Calculated properties

crystal, space group, system, theory, remark, result
orthorhombic Ru8WTi, "Amm2, no. 38", nonmagnetic calculation, DFT (r2SCAN), -, volume 14.0 Å³/atom
rhombohedral NbK4Sb3O12, "R-3m, no. 166", compare: mixture, RPBE against the same mixture, -, E_RPBE(compound) − E_RPBE(competing-phase mixture) 29 meV atom⁻¹
rhombohedral TiZrN2, "R-3m, no. 166", -, the RPA on formation and cohesion (on PBE's orbitals), -, RPA-calculated E_form -1.75 eV/atom; RPA atomization energy per atom 6.73 eV/atom
Lu3CuSiS7, P63, -, DD-r²SCANH with spin-orbit coupling, -, "smallest vertical gap relative to the band gap E_g, both from DD-r2SCANH 0.00 eV"
triclinic MnCs5O4, "P-1, no. 2", -, DFT (r2SCAN), -, volume 27.5 Å³/atom
Cs3CoF6, C2/m, -, r²SCAN+U, the magnetic order is undecided, saturation magnetisation μ_0M_s 0.22 T; energy of the lowest non-ferromagnetic order relative to the ferromagnetic state 0.0 meV per magnetic atom
CoTcO3, C2/c, -, DFT (r2SCAN), -, enthalpy of formation -1.41 eV/atom
RbAgPd2F6, R32, transition: Néel, "r²SCAN linear response, mean field", -, mean-field Néel temperature T_N from linear-response theory 883 K
tetragonal Au2PdO4, "I41/a, no. 88", -, hybrid DFT (HSE06), -, calculated band gap E_g 1.47 eV
tetragonal TcCoO4, "I41md, no. 109", -, DFT (r2SCAN), -, max. atomic moment 1.05 μB; saturation magnetisation μ_0M_s 0.00 T; spin polarization ratio at the Fermi energy (absolute value) 0.0 %; energy of the lowest non-ferromagnetic order relative to the ferromagnetic state -8.6 meV per magnetic atom
K2Co2O5, C2/c, -, r²SCAN+U, -, max. atomic moment 2.76 μB; saturation magnetisation μ_0M_s 0.00 T; energy of the lowest non-ferromagnetic order relative to the ferromagnetic state -456 meV per magnetic atom
hexagonal MoVP2, "P63/mmc, no. 194", -, DFT (r2SCAN), -, bulk modulus B_0 204 GPa